Simulation summary

[HISS] orthorhombic SiC (Amm2), (010) surface, 9.4 Å thick film: calculated bandgap = 0.00 eV [expt.: bulk SiC (4H, P63mc): band gap = 3.27 eV (indirect)]